crystal & symmetry & system & method & conduction band minimum below the vacuum level [eV] \\
\hline
C30H28CuN8O6S2 & P-1 & (010) surface, ending in H (out of H2N) over C, HN (out of H2N), C, C, H, C, C, HO2, C, H, N, C, N, C2H3O, C, C2H2, C, H, H, 2 H and 2 C, from the bulk band edges & r²SCAN+rVV10 & 5.05 \\